According to PBE0-D3(BJ)/SMD//B3LYP-D4, the aqueous cleavage of the Si-N bond of Si(OH)3-NHSi(OH)3 (a cluster model of silicon nitride) by H2F3⁻ (3 further explicit waters, etchant at 1 mol/L, associative path) (remark: this method missed its lab check) has a Gibbs free energy of association of the separated reactants into the reactant complex at 25 °C of 0.9 kJ mol⁻¹, a Gibbs energy of activation for TS1 measured from the separated reactants (Si-F formation and H transfer, 25 °C) of 40.2 kJ mol⁻¹, a free energy of the adduct intermediate relative to the isolated reactants at 25 °C of -14.9 kJ mol⁻¹, a relative Gibbs energy of TS2 (Si-N cleavage and H transfer, 25 °C, separated reactants = 0) of 3.3 kJ mol⁻¹ and a relative free energy of the product complex (PC) at 25 °C, with the sum of the isolated reactants set to zero of -59.0 kJ mol⁻¹.

At the LC-ωPBE-D3(BJ)/SMD//B3LYP-D4 level, the cleavage of the Si-H bond of SiH(GeH3)2-H (a cluster model of SiGe) by F⁻ with NH4⁺ in aqueous solution (3 more waters included explicitly, 1 mol dm⁻³ etchant with its components already associated, proceeds associatively) (remark: this method missed its lab check) shows a Gibbs free energy of association of the separated reactants into the reactant complex at 25 °C of 25.2 kJ mol⁻¹, a G_rel of the 1st TS (forming Si–F bond, 25 °C, zero at separated reactants) of 70.1 kJ mol⁻¹, a free energy of the adduct intermediate relative to the isolated reactants at 25 °C of 60.4 kJ mol⁻¹, a ΔG(separated reactants → TS2) for Si–H bond cleavage with transfer of H at 25 °C of 103.4 kJ mol⁻¹ and a relative free energy of the product complex (PC) at 25 °C, with the sum of the isolated reactants set to zero of -1.1 kJ mol⁻¹.

According to LC-ωPBE-D3(BJ)/SMD//B3LYP-D4, the aqueous cleavage of the Ti-O bond of Ti(OSiH3)2(OH)-OSiH3 (a cluster model of a silicate of Ti) by HF (3 further explicit waters, etchant at 1 mol/L, a path on which the metal first binds the new group) (remark: this method missed its lab check; includes the metal's uptake of water; the metal may hold too few waters; forms with a further bridge, which can be much lower, were left out) has a Gibbs free energy of association of the separated reactants into the reactant complex at 25 °C of 8.8 kJ mol⁻¹, a Gibbs energy of activation for TS1 measured from the separated reactants (Ti-F formation and H transfer, 25 °C) of 34.7 kJ mol⁻¹, a ΔG(INT1) at 25 °C relative to separated reactants (scissile bond intact, incoming non-water ligand coordinated to the metal) of -26.8 kJ mol⁻¹, a Gibbs free energy of the second transition state (H transfer) relative to the separated reactants at 25 °C of 14.3 kJ mol⁻¹, a ΔG(separated reactants → Int2) at 25 °C, with the bond still intact and a new ligand other than water on the metal of -2.1 kJ mol⁻¹ and a ΔG(TS3, Ti–O cleavage) vs. separated reactants at 25 °C of 22.8 kJ mol⁻¹.

At the ωB97M-V/C-PCM//B3LYP-D4 level, the aqueous Hf(OH)3-OHf(OH)3 + F⁻ reaction (Hf–O cleavage, HfO2 cluster model) (extra explicit waters: 6, etchant: 1 M, path: new group binds to the metal first) (remark: this method missed its lab check; includes the metal's uptake of water; the metal may hold too few waters; forms with a further bridge, which can be much lower, were left out) shows a Gibbs free energy of association of the separated reactants into the reactant complex at 25 °C of -172.9 kJ mol⁻¹, a G_rel of the 1st TS (forming Hf–F bond, 25 °C, zero at separated reactants) of -146.9 kJ mol⁻¹, a Gibbs free energy of the intermediate (bond intact, new non-water ligand on the metal) relative to the separated reactants at 25 °C of -206.5 kJ mol⁻¹, a ΔG(isolated reactants → transition state 2) for cleavage of the Hf–O bond at 25 °C of -159.4 kJ mol⁻¹ and a relative free energy of the product complex (PC) at 25 °C, with the sum of the isolated reactants set to zero of -201.6 kJ mol⁻¹.

According to LC-ωPBE-D3(BJ)/SMD//B3LYP-D4, Si–O bond cleavage in Si(OH)3-OSi(OSiH3)3 (a cluster model of SiO2) by OH⁻ in aqueous solution (3 added explicit waters, c(etchant) = 1 mol/L, along the associative path) (remark: this method missed its lab check) has a Gibbs free energy of association of the separated reactants into the reactant complex at 25 °C of -11.1 kJ mol⁻¹, a Gibbs energy of activation for TS1 measured from the separated reactants (Si-O formation and H transfer, 25 °C) of 43.4 kJ mol⁻¹, a free energy of the adduct intermediate relative to the isolated reactants at 25 °C of 9.5 kJ mol⁻¹, a ΔG(isolated reactants → transition state 2) for cleavage of the Si–O bond at 25 °C of 28.3 kJ mol⁻¹ and a relative free energy of the product complex (PC) at 25 °C, with the sum of the isolated reactants set to zero of -7.8 kJ mol⁻¹.

At the r2SCAN-D4/SMD//B3LYP-D4 level, attack by two HF(aq) on the SiN_x model cluster Si(NH2)2(OH)-N(SiH3)2 with rupture of the Si–N bond (3 more waters included explicitly, 1 mol dm⁻³ etchant with its components already associated, proceeds associatively) (remark: this method missed its lab check) shows a Gibbs free energy of association of the separated reactants into the reactant complex at 25 °C of -10.2 kJ mol⁻¹, a Gibbs energy of activation for TS1 measured from the separated reactants (Si-F formation and H transfer, 25 °C) of 8.2 kJ mol⁻¹, a Gibbs free energy of the first intermediate (adduct) relative to the separated reactants at 25 °C of -37.3 kJ mol⁻¹, a ΔG(TS2, 2 H transfers) vs. separated reactants at 25 °C of -32.8 kJ mol⁻¹, a G(INT2, adduct) − G(separated reactants) at 25 °C of -76.5 kJ mol⁻¹ and a Gibbs energy of the third activated complex (Si-F bond forming) minus the summed Gibbs energies of the individual reactants at 25 °C of -54.2 kJ mol⁻¹.

At the ωB97M-V/C-PCM//B3LYP-D4 level, the aqueous cleavage of the Ga-O bond of GaF2(H2O)-OGa(OH)2(H2O) (a cluster model of Ga2O3) by H3PO4 (3 further explicit waters, etchant at 1 mol/L, a path on which the metal first binds the new group) (remark: this method missed its lab check; includes the metal's uptake of water; the metal may hold too few waters; forms with a further bridge, which can be much lower, were left out) shows a Gibbs free energy of association of the separated reactants into the reactant complex at 25 °C of -40.8 kJ mol⁻¹, a G_rel of the 1st TS (forming Ga–O bond, 25 °C, zero at separated reactants) of -25.5 kJ mol⁻¹, a Gibbs free energy of the intermediate (bond intact, new non-water ligand on the metal) relative to the separated reactants at 25 °C of -68.7 kJ mol⁻¹, a ΔG(isolated reactants → transition state 2) for cleavage of the Ga–O bond at 25 °C of -35.9 kJ mol⁻¹ and a relative free energy of the product complex (PC) at 25 °C, with the sum of the isolated reactants set to zero of -67.4 kJ mol⁻¹.

At the PBE0-D3(BJ)/SMD//B3LYP-D4 level, Ge-Si bond oxidation in an aqueous medium with HO2⁻ as the oxidant (SiGe represented by a GeH2(SiH3)-SiH3 cluster) (explicit solvation by 4 extra waters, 1 molar etchant, oxidation in more than one elementary step) (remark: this method missed its lab check) shows a Gibbs free energy of association of the separated reactants into the reactant complex at 25 °C of 22.3 kJ mol⁻¹, a G_rel of the 1st TS (forming Si–O bond, 25 °C, zero at separated reactants) of 35.2 kJ mol⁻¹, a Gibbs free energy change from the isolated reactants to the first intermediate, in which the bond remains intact, at 25 °C of 25.1 kJ mol⁻¹, a ΔG(isolated reactants → transition state 2) for cleavage of the Ge–Si bond at 25 °C of 50.7 kJ mol⁻¹, a G(INT2) − G(separated reactants) at 25 °C (bond cleaved, no new bond in its place) of 25.4 kJ mol⁻¹ and a Gibbs energy of the third transition state relative to the separated reactants (Ge-O forms, O-O breaks and H transfer, 25 °C) of 50.8 kJ/mol.